{"compound": "La8SbP3Te4", "space_group": "R-3m", "system": "neutral vacant tellurium site (Va_Te) (site 2 of 2), 32-atom host supercell", "method": "MS-PBEl", "electronic density of states near the Fermi level (within about 0.4 eV) [states/eV per atom]": 0.512}
{"compound": "PtSSe", "system": "arsenic replacing selenium (As_Se) (site 2 of 3) in a sheet, 1-in-9 replacement", "method": "PBEsol", "remark": "doubtful", "workfunction [eV]": 5.40}